{"compound": "ZnInGaO4", "space_group": "R3m", "system": "As on Zn's site, ordered model, charge +3, no free-carrier scattering, 1e20 defects/cm³", "method": "r²SCAN + T-matrix and Boltzmann transport", "remark": "this method missed its lab check on dopants that give free carriers; the defect's scattering is probably a little low; the real, disordered material conducts heat much less well", "lattice thermal conductivity at 300 K (perpendicular to c) [W/(m K)]": 18.4, "lattice thermal conductivity at 300 K (along c) [W/(m K)]": 13.6}
{"compound": "gaseous IrO4", "system": "name: iridium tetroxide", "method": "ωB97X-D3(BJ)", "Ir-O distance (center to ligand) [Å]": 1.704, "smallest O-Ir-O angle [degrees]": 107, "largest O-Ir-O angle [degrees]": 115}
{"compound": "cubic ZnSe (zinc selenide)", "space_group": "F-43m", "system": "coherent twin interface on the (111) plane, rotation twin, p = 10×10²⁰ cm⁻³", "method": "r²SCAN", "expansion normal to the fault [Å]": 0.016}
{"compound": "single gas-phase pair of neutral C and Ar atoms", "system": "lowest electronic state found, relative to the separated-atom limit", "method": "scalar-relativistic r²SCAN", "remark": "not checked against measurements", "interaction energy (0.1 Å apart) [eV]": 8154.5, "interaction energy (0.125 Å apart) [eV]": 5741.7, "interaction energy (0.15 Å apart) [eV]": 4259.0, "interaction energy (0.2 Å apart) [eV]": 2573.6, "interaction energy (0.25 Å apart) [eV]": 1655.9, "interaction energy (0.3 Å apart) [eV]": 1106.6}
{"compound": "TiSi", "space_group": "Pnma", "system": "free-standing 0.75 nm thick (001) film, 12 atomic layers, both faces Si/Ti-terminated and cut 1.13 Å above the next Si/Ti layer", "method": "RPBE on rescaled r²SCAN geometries", "density of states at the Fermi level [states/(eV atom)]": 0.716}
{"compound": "amorphous In-Ga-Zn-O (In:Ga:Zn = 3:2:1)", "system": "O atom (bonded to 3 In and 1 Ga at 1.81 to 2.61 Å), undefected host, quenched structure no. 1", "method": "r²SCAN", "remark": "such values missed their lab check; a learned potential made the glass", "quadrupole coupling C_Q of ¹⁷O [MHz]": -3.08, "field-gradient asymmetry η": 0.65}
{"compound": "gas-phase dissociative electron attachment e⁻ + Si(tBu)F2 → SiF2 + tBu⁻", "method": "B2GP-PLYP-D3(BJ)//ωB97X-D3(BJ)", "remark": "not checked against measurements", "thermochemical threshold energy at 0 K [eV]": 1.57}
{"compound": "Mo(110) (clean surface)", "system": "reaction Ru(C6H6)(chd) → Ru(C6H6)* + chd* (Ru(C6H6)(chd) = (benzene)(1,3-cyclohexadiene)ruthenium), in-plane cell area 1.12 nm²", "method": "RPBE//r²SCAN+rVV10", "remark": "not checked against measurements", "reaction energy (from the separated reactants to the adsorbed products) [eV]": -2.17}
{"compound": "bare Al(111) slab", "system": "C atom (in CH3; bonded to 3 H, and to Al of the surface) of the adsorbed product of the step SiMe3* → SiMe2* + Me* (earlier: SiMe3(NMe2) dissociates at its bond to NMe2), θ = 0.91 nm⁻²", "method": "PBEsol ΔSCF on r²SCAN+rVV10 geometries", "remark": "not checked against measurements; the product may have lower forms", "core-level C 1s binding-energy shift (relative to C bonded to 3 H and Si in gaseous SiMe3(NMe2), after adding the adsorbate-free surface's work function) [eV]": -2.08}
{"compound": "SiO2 on Si(001) under 1.5% biaxial tension", "system": "O atom (bonded to 1 H at 1.04 Å and 2 Si at 1.73 Å; bonded to the added H; 4.2 Å into the amorphous SiO2 from the interface) at interstitial H (charge +1; 4.7 Å into the amorphous SiO2 from the interface) in a stack", "method": "HSE06 ΔSCF", "remark": "atoms' shifts narrowly missed their lab check; one small model of the interface", "core-level O 1s binding-energy shift (relative to the mean line inside the amorphous SiO2 without the defect) [eV]": 2.94}
{"compound": "SiClF₂ surface species on a NbSi₂(10-12) slab with silicon termination", "method": "rev-vdW-DF2", "shortest bond from adsorbate Si to surface Nb [Å]": 2.60, "shortest bond from adsorbate Cl to surface Nb [Å]": 2.85, "F-Si bond length within the adsorbate [Å]": 1.62, "Si-Cl bond length within the adsorbate [Å]": 2.22}
{"compound": "amorphous In-Ga-Zn-O (In:Ga:Zn = 3:1:2)", "system": "O atom (bonded to 1 In, 1 Ga and 2 Zn; 3.60 Å from the defect) at an O vacancy (charge 0; the missing O was bonded to 1 In, 2 Ga and 1 Zn; nearest metals In at 1.7 Å, Ga at 2.0 Å, Zn at 2.1 Å, Ga at 2.2 Å and In at 3.7 Å)", "method": "HSE06 on r²SCAN geometries", "remark": "such values missed their lab check; a learned potential made the glass; it may ionize in a larger cell", "quadrupole coupling C_Q of ¹⁷O [MHz]": -2.44}
{"compound": "amorphous In-Ga oxide (In:Ga = 3:1)", "system": "In atom (with a share of the trapped electrons; neighbours O at 2.20, 2.22, 2.32 and 2.45 Å; nearest metal In at 3.05 Å; 3.1 Å from the defect) at interstitial H (charge -1; as a hydroxyl; nearest metals In at 2.6 Å, Ga at 2.6 Å, In at 2.8 Å, In at 2.8 Å and In at 3.1 Å)", "method": "LAK ΔSCF on r²SCAN geometries", "remark": "not checked against measurements; a learned potential made the glass; it may ionize in a larger cell; metals trap two of the electrons, and in HSE06 such forms are almost never as stable as charge +1; includes a lasting rearrangement of the glass; without the cell's charged background, about 0.2 eV higher per unit of positive charge", "core-level In 3d binding-energy shift (relative to its element's mean in the defect-free film) [eV]": -0.72}
{"compound": "SiCl₃I(a) → SiCl₂I(a) + Cl(a) on the Si-terminated (112) face of the tetragonal polymorph of WSi₂", "method": "rev-vdW-DF2", "remark": "not checked against measurements", "reaction energy (each species adsorbed separately) [eV]": -1.58}
{"compound": "a-SiO₂ slab with 4.1 surface OH per nm²", "system": "Mo(CO)6 adsorbed on a full inhibitor layer of trimethoxy(propyl)silane (bound by Si(nPr)(OMe)3 + H* → SiC5H13O2* + CH4O; 2.8 per nm²), in-plane cell area 1.45 nm²", "method": "optB88-vdW//r²SCAN+rVV10", "remark": "not checked against measurements; one patch of a glass that a learned potential made; the slab has a lower form", "molecular adsorption energy (negative if bound) [eV]": -0.65}
{"compound": "vapor-phase Ti(OH) splitting into one titanium atom and OH", "method": "B2GP-PLYP-D3(BJ)//ωB97X-D3(BJ)", "remark": "not checked against measurements; a ground state's spin is unsure", "bond dissociation energy at 0 K [eV]": 4.35}
{"compound": "bare TiN(100)", "system": "tricarbonyl(trimethylenemethane)ruthenium adsorbed on a full inhibitor layer of ethanol (bound by EtOH → C2H5O* + ½ H2; 6.7 per nm²), 1.78 nm² cell", "method": "r²SCAN+rVV10", "remark": "its electronic state is in doubt", "shortest distance from the molecule's H to an inhibitor's H [Å]": 2.25, "height of the precursor's Ru above the undisturbed layer's top heavy atom [Å]": 3.6, "net Bader charge of the adsorbed molecule [e]": -0.01}
{"compound": "bond-breaking step that turns adsorbed CH₂N into adsorbed CH₂ plus nitrogen adatom on Ni/Si-terminated NiSi(111)", "method": "rev-vdW-DF2", "remark": "not checked against measurements", "reaction energy (each species adsorbed separately) [eV]": -0.09}
{"compound": "single gas-phase pair of neutral Ne and Y atoms", "system": "best candidate found for the electronic ground state", "method": "scalar-relativistic r²SCAN", "energy of the next electron configuration found above the lowest (1.1 Å apart) [eV]": 0.61, "energy of the next electron configuration found above the lowest (1.2 Å apart) [eV]": 0.84, "energy of the next electron configuration found above the lowest (1.3 Å apart) [eV]": 0.94, "energy of the next electron configuration found above the lowest (1.4 Å apart) [eV]": 0.91, "energy of the next electron configuration found above the lowest (1.5 Å apart) [eV]": 0.75, "energy of the next electron configuration found above the lowest (1.6 Å apart) [eV]": 0.57}
{"compound": "a-TiO₂ slab with 4.1 surface OH per nm²", "system": "reaction O-H* + HfCl4 → O-HfCl3* + HCl at a full inhibitor layer of trimethoxy(propyl)silane (bound by Si(nPr)(OMe)3 + H* → SiC5H13O2* + CH4O; 2.0 per nm²), less one molecule per cell,, in-plane cell area 1.46 nm²", "method": "rev-vdW-DF2//r²SCAN+rVV10", "remark": "not checked against measurements; an unconfirmed saddle; one patch of a glass that a learned potential made", "transition-state energy (relative to the separated reactants) [eV]": -0.91, "activation barrier (from the adsorbed state) [eV]": 0.60, "shift of the transition-state energy by the inhibitor (inhibited less uninhibited surface, each at its best site) [eV]": 0.27}
{"compound": "(0001)-oriented α-Al₂O₃ with its surface hydroxylated to 15.3 bridging OH per nm²", "system": "Si atom (in Cl5Si2; bonded to 2 Cl and Si, and to 3 O of the surface) of the adsorbed product of the step O-H* + Si2Cl6 → O-Si(SiCl3)Cl2* + HCl (SiCl3 = trichlorosilyl), θ = 0.73 nm⁻²", "method": "r²SCAN ΔSCF on r²SCAN+rVV10 geometries", "remark": "not checked against measurements; the product may have lower forms", "core-level Si 2p3/2 binding-energy shift (relative to Si bonded to 3 Cl and Si in gaseous Si2Cl6) [eV]": -2.85, "initial-state part of the Si 2p3/2 shift (relative to Si bonded to 3 Cl and Si in gaseous Si2Cl6) [eV]": -1.87, "final-state (screening) part of the Si 2p3/2 shift (relative to Si bonded to 3 Cl and Si in gaseous Si2Cl6) [eV]": -0.98}
{"compound": "bare W(110)", "system": "reaction HfI4 → HfI3* + I* at a full inhibitor layer of butanethiol (bound by BuSH → C4H9* + S* + ½ H2; 2.7 per nm²), 1.48 nm² cell, gas at 10 Pa", "method": "transition-state theory on optB88-vdW//r²SCAN+rVV10", "remark": "not checked against measurements; from a constrained structure, not a true saddle; the inhibitors move aside, over an unknown barrier; the top may be a constrained point on the way into the layer; with estimated vibrations", "Arrhenius activation energy of the reaction from the adsorbed state (250 °C) [eV]": 0.77, "log10 of the rate constant of the reaction from the adsorbed state in s⁻¹ (250 °C)": 4.8, "log10 of the reverse rate constant in s⁻¹ (250 °C)": 1.5, "log10 of the forward rate per site in s⁻¹, ignoring the reverse reaction (250 °C)": -0.9}
{"compound": "O vacancy with 2 added H atoms near the amorphous Al₂O₃/amorphous InGaZnO₄ interface", "system": "a-InGaZnO₄ side of interface 1, d = 0.2 Å", "method": "HSE", "remark": "one site in one model; a lower structure may be missing; the passivant doesn't stay bonded at the defect; an unsure charge correction; its depth differs with its charge; not checked against measurements", "binding energy (positive if bound) relative to 2 free H atoms (Fermi level at the VBM of amorphous InGaZnO4) [eV]": 10.22, "binding energy (positive if bound) relative to 2 free H atoms (Fermi level at mid-gap of amorphous InGaZnO4) [eV]": 7.59}
{"compound": "gaseous SnH3(OSiMe3)", "system": "name: trihydrido(trimethylsiloxo)tin", "method": "binary-encounter-Bethe (BEB) theory on Hartree-Fock orbitals with an ωB97M-V threshold", "remark": "not checked against measurements", "peak total electron-impact ionization cross section [Å²]": 17.8, "electron energy at the peak of the ionization cross section [eV]": 72}
{"compound": "Pt2 on S-deficient monolayer MoS₂ (freestanding, one S vacancy per 16 top S sites)", "system": "lowest-energy geometry found, no chemical reaction with the support", "method": "r²SCAN+rVV10", "remark": "this method missed its lab check; a much lower form may have been missed; the flat form isn't level", "energy per atom relative to the bulk metal [eV]": 1.48, "binding energy per atom against free atoms (positive if bound) [eV]": 4.63}
{"compound": "the aqueous cleavage of the Ge-O bond of GeH(GeH3)2-OH (a cluster model of germanium) by F⁻", "system": "3 further explicit waters, etchant at 1 mol/L, associative path", "method": "ωB97M-V/C-PCM//B3LYP-D4", "remark": "this method missed its lab check; the change with temperature is unreliable; rough, as its top isn't a saddle", "log10 of the Eyring rate per bond in s⁻¹ (80 °C, 1 mol/L of etchant)": -2.5}
{"compound": "orthorhombic PtSi (platinum silicide)", "space_group": "Pnma", "system": "Si lattice sites left vacant at random, concentration 12% on the silicon sublattice, 6.0 per 100 sites overall", "method": "GGA-PBEsol", "remark": "the perfect host distorts too; part may come from the host's own distortion; a cell changed shape, which a film might not allow", "root-mean-square displacement of the atoms from their lattice sites [Å]": 0.13, "largest principal strain against the perfect crystal at equal volume (in any cell, uncertain by up to 2 points) [%]": 3.2}
{"compound": "monoclinic (P21/c) ZrO2 with Gd on 3.12% of the cation sites and F on 1.56% of the anion sites", "system": "stress-free, one quasi-random Zr31GdO63F cell", "method": "r²SCAN+rVV10", "mean static permittivity (at fixed strain)": 19.7, "lowest principal static permittivity (at fixed strain)": 16.1, "middle principal static permittivity (at fixed strain)": 20.7, "highest principal static permittivity (at fixed strain)": 22.1}
{"compound": "gas-phase reaction [BeI2]2 → 2 BeI2", "method": "a collision-limit estimate on PBE0-D3(BJ)", "remark": "not checked against measurements", "log10 of an upper bound on the high-pressure rate constant in s⁻¹ (200 °C)": 5.5, "log10 of an upper bound on the high-pressure rate constant in s⁻¹ (300 °C)": 7.6, "log10 of an upper bound on the high-pressure rate constant in s⁻¹ (400 °C)": 9.1}
{"compound": "gas-phase dissociative electron attachment e⁻ + CuF(dmap) → Cu(dmap) + F⁻", "system": "dmap: 1-dimethylamino-2-propoxo", "method": "PBE0-D3(BJ)//ωB97X-D3(BJ)", "remark": "not checked against measurements", "thermochemical threshold energy at 0 K [eV]": 1.34}
{"compound": "isolated neutral Si–Si diatomic system", "system": "lowest electronic state found, relative to the separated-atom limit", "method": "scalar-relativistic CCSD(T)", "remark": "not checked against measurements", "interaction energy (1.5 Å apart) [eV]": 4.608, "interaction energy (1.6 Å apart) [eV]": 1.667, "interaction energy (1.8 Å apart) [eV]": -1.421, "interaction energy (2 Å apart) [eV]": -2.786}
{"compound": "bare Si(100), with buckled dimers (p(2×2))", "system": "N atom (bonded to 2 C and Ta, and to Si of the surface; N-C 1.48 Å, N-Ta 2.47 Å, N-surface Si 1.89 Å) of intact adsorbed Ta(NMe2)5, coverage 0.85 per nm²", "method": "PBEsol ΔSCF on r²SCAN+rVV10 geometries", "remark": "not checked against measurements; partly dissociated, with a bond stretched by over 18%; at best metastable, as a reacted form is lower", "core-level N 1s binding-energy shift (relative to N bonded to 2 C and Ta in gaseous Ta(NMe2)5, 1.44, 1.45 and 2.03 Å from its heavy neighbours) [eV]": 1.77}